bare (10-10) face of AlN, surface Al atom (bonded to 3 N, and to Cl of the adsorbate; 0.1 Å below the adsorbate-free surface's top heavy atom) beside reacted BCl3 (split into BCl2 (on Al and N) and Cl (on Al)), coverage 1.08 per nm² | PBEsol ΔSCF on r²SCAN+rVV10 geometries (remark: its lab check passed, but had no case like this; its calibration, in a metal, may not carry over; other products may be lower) | Al 2p3/2 core-electron binding energy (CEBE) from the adsorbate-free substrate's vacuum level on a scale anchored to one measured line 79.15 eV
amorphous Al2O3 with 7.2 OH per nm², surface Al atom (bonded to 4 O, and to O of the adsorbate; 1.6 Å below the adsorbate-free surface's top heavy atom) beside intact adsorbed Hf(OMe)4, coverage 0.90 per nm² | PBEsol ΔSCF on r²SCAN+rVV10 geometries (remark: its lab check passed, but had no case like this; one small patch, and a learned potential made the glass; the surface is metastable, as it has a lower form; partly dissociated, with a bond stretched by over 18%; its calibration, in a metal, may not carry over; a bond of the surface opens) | Al 2p3/2 core-electron binding energy (CEBE) from the adsorbate-free substrate's vacuum level on a scale anchored to one measured line 79.33 eV